Calculated properties

crystal	symmetry	case	method	remark	result
Zr4WCr	P4/mmm	-	BLYP	-	density of states within about 0.2 eV of the Fermi level 1.580 states/eV per atom; spin polarisation near the Fermi level -13.03 %; largest spin moment on one atom 1.642 μB
WCoPt	Imm2	-	r2SCAN	-	density of states within about 0.2 eV of the Fermi level 0.708 states/eV per atom; mean Fermi velocity 4.342 10⁵ m/s
Mg2YZn4	I4/mmm	-	vdW-DF3-opt2	-	density of states within about 0.2 eV of the Fermi level 0.379 states/eV per atom
MnFe7	Fm-3m	on the lattice of MnNi7	TM	-	density of states within about 0.2 eV of the Fermi level 1.149 states/eV per atom; spin polarisation near the Fermi level 16.28 %; largest spin moment on one atom 1.129 μB
HfZn5	Cmmm	-	r2SCAN+SOC	-	density of states within about 0.2 eV of the Fermi level 0.324 states/eV per atom
PtAu	P63/mmc	-	HSE06	-	density of states within about 0.2 eV of the Fermi level 0.380 states/eV per atom; mean Fermi velocity 9.167 10⁵ m/s
BP	P63/mmc	-	PBEsol	-	density of states within about 0.2 eV of the Fermi level 0.255 states/eV per atom; mean Fermi velocity 10.52 10⁵ m/s; energy relative to the zinc blende structure 1114 meV/atom
YbRu2P2	I4/mmm	-	BEEF-vdW	-	density of states within about 0.2 eV of the Fermi level 0.289 states/eV per atom
MoPAs	Cmc21	-0.75% biaxial strain in the (001) plane	HSE06	-	density of states within about 0.2 eV of the Fermi level 0.105 states/eV per atom; energy relative to the unstrained cell 2.007 meV/atom; mean in-plane stress, positive in tension -2.845 GPa
L12 Pt3Sn	-	-	rMS-RPBEl	-	density of states within about 0.2 eV of the Fermi level 0.311 states/eV per atom; mean Fermi velocity 3.214 10⁵ m/s
CoCu2In2	P3m1	at 8 GPa	r2SCAN	-	density of states within about 0.2 eV of the Fermi level 0.426 states/eV per atom; spin polarisation near the Fermi level -36.84 %
Al4Sn	I4/m	-	mBEEF	-	density of states within about 0.2 eV of the Fermi level 0.414 states/eV per atom
KAg2CuO2	I4/mmm	-	r2SCAN	-	density of states within about 0.2 eV of the Fermi level 0.067 states/eV per atom
CaLiScIn	F-43m	-	BEEF-vdW	-	density of states within about 0.2 eV of the Fermi level 0.716 states/eV per atom; mean Fermi velocity 3.140 10⁵ m/s
TaAgPtPd	I-4m2	on the lattice of TaRhPtPd	PBEsol	-	density of states within about 0.2 eV of the Fermi level 0.889 states/eV per atom; mean Fermi velocity 2.424 10⁵ m/s; Drude plasma energy (mean over directions) 3.874 eV; Drude plasma energy (in the basal plane) 4.330 eV; Drude plasma energy (along c) 2.744 eV; resistivity times mean free path, ρλ (mean over directions) 11.04 10⁻¹⁶ Ω m²
PdCu4Sn	F-43m	-	vdW-DF-cx	-	density of states within about 0.2 eV of the Fermi level 0.481 states/eV per atom
V6PtGa	Pm-3	-	HISS+SOC	doubtful	density of states within about 0.2 eV of the Fermi level 0.569 states/eV per atom
In2AlNSb2	P3m1	at 2 GPa	PBEsol	-	density of states within about 0.2 eV of the Fermi level 0.223 states/eV per atom; Drude plasma energy (mean over directions) 2.349 eV; Drude plasma energy (in the basal plane) 2.620 eV; Drude plasma energy (along c) 1.681 eV; resistivity times mean free path, ρλ (mean over directions) 52.22 10⁻¹⁶ Ω m²; resistivity times mean free path, ρλ (in the basal plane) 43.17 10⁻¹⁶ Ω m²
TiNbMoN3	Cm	-	PBEsol	-	density of states within about 0.2 eV of the Fermi level 0.198 states/eV per atom; shear modulus (Hill average) 230.8 GPa; Young's modulus (Hill average) 563.8 GPa; Drude plasma energy (mean over directions) 1.756 eV; resistivity times mean free path, ρλ (mean over directions) 45.10 10⁻¹⁶ Ω m²; Poisson's ratio (Hill average) 0.222
ZrNb2W3	P4/mmm	-	HSE06	-	density of states within about 0.2 eV of the Fermi level 0.857 states/eV per atom
ScAuZnIn	F-43m	-	LDA	-	density of states within about 0.2 eV of the Fermi level 0.318 states/eV per atom; mean Fermi velocity 7.818 10⁵ m/s
HfTa3P2	I4mm	-	WC	-	density of states within about 0.2 eV of the Fermi level 0.539 states/eV per atom
InBSb2	P-4m2	+1.6% uniaxial strain along [001]	LDA	-	density of states within about 0.2 eV of the Fermi level 0.127 states/eV per atom; energy relative to the unstrained cell 1.728 meV/atom; uniaxial stress, positive in tension 1.245 GPa
TiGaTa2C4	P2/m	-	rVV10	-	density of states within about 0.2 eV of the Fermi level 0.240 states/eV per atom
AgSn	I41/amd	-	rVV10	-	density of states within about 0.2 eV of the Fermi level 0.358 states/eV per atom; mean Fermi velocity 10.26 10⁵ m/s
PtTe	R-3m	-1.2% uniaxial strain along [1-100]	vdW-DF3-opt1	-	density of states within about 0.2 eV of the Fermi level 0.471 states/eV per atom; mean Fermi velocity 7.878 10⁵ m/s
La3Al	Pm-3m	-	LDA	-	density of states within about 0.2 eV of the Fermi level 1.193 states/eV per atom
orthorhombic PtSi	Pnma	+2% uniaxial strain along [001], other dimensions held	mBEEF	-	density of states within about 0.2 eV of the Fermi level 0.232 states/eV per atom; energy relative to the unstrained cell 5.728 meV/atom; uniaxial stress, positive in tension 6.034 GPa
ZrWGeSi3	P4mm	-	PBEsol	-	density of states within about 0.2 eV of the Fermi level 0.289 states/eV per atom; shear modulus (Hill average) 132.5 GPa; Young's modulus (Hill average) 315.7 GPa; elastic constant C11 288.9 GPa; elastic constant C12 110.8 GPa; elastic constant C13 100.3 GPa
BaRhSnGe2	I4mm	-	WC	-	density of states within about 0.2 eV of the Fermi level 0.365 states/eV per atom
NaInSi	P4/nmm	on the lattice of NaAlSi	LDA	-	density of states within about 0.2 eV of the Fermi level 0.242 states/eV per atom
Al2SbAs	P4/mmm	-1.2% uniaxial strain along [110]	LDA	-	density of states within about 0.2 eV of the Fermi level 0.526 states/eV per atom